First-principles data

Calculations on Al2Ni4Zr (No. 11) with r2SCAN yield a ρλ along the worst axis of 26.1 ×10⁻¹⁶ Ω m².
Calculations on Cu3Te2 (No. 113) with r2SCAN yield a ρλ along the worst axis of 22.9 ×10⁻¹⁶ Ω m².
With r2SCAN+rVV10, we obtain for TiVBi (I4/mmm) a ρλ along the worst axis of 230 ×10⁻¹⁶ Ω m².
With r2SCAN, we obtain for LaZn6 (Pnma) a ρλ along the worst axis of 28.1 ×10⁻¹⁶ Ω m².
Calculations on MnZrGe (No. 129) with r2SCAN yield a ρλ along the worst axis of 26.8 ×10⁻¹⁶ Ω m² and a transport spin polarization Pt of 34 %.
With r2SCAN, we obtain for Mn3Ni12Sb (P4/mmm) a ρλ along the worst axis of 18.0 ×10⁻¹⁶ Ω m² and a transport spin polarization Pt of 71 %.
With r2SCAN, we obtain for AuPt3Ca4 (No. 123) a ρλ along the worst axis of 22.2 ×10⁻¹⁶ Ω m².
With r2SCAN, we obtain for Pt2Mo (No. 63) a ρλ along the worst axis of 13.0 ×10⁻¹⁶ Ω m².
Calculations on ordered AgGa1.5Al1.5 (No. 12) with r2SCAN yield a ρλ along the worst axis of 14.0 ×10⁻¹⁶ Ω m².
With r2SCAN, we obtain for Al2PdV (No. 123) a ρλ along the worst axis of 25.9 ×10⁻¹⁶ Ω m².
Calculations on Sr3LaMn4O12 (P-42m) with r2SCAN+U yield a ρλ along the worst axis of 48.9 ×10⁻¹⁶ Ω m² and a transport spin polarization Pt of 100 %.
With r2SCAN, we obtain for La3Rh (Cmcm) a ρλ along the worst axis of 21.4 ×10⁻¹⁶ Ω m² and a transport spin polarization Pt of 8 %.